compound, space group, functional, remark, formation energy referenced to the Im-3m phases of LiBa4Bi3O12 and LiSr4Bi3O12 [meV/atom]
LiBa3SrBi3O12, R-3m, r2SCAN, doubtful: the cell and its end members may not have kept one structure, 0.987
orthorhombic Bi3Sr2Ba2LiO12, Fmmm, r2SCAN0, doubtful: it includes the strain energy of another functional's geometry, 1.361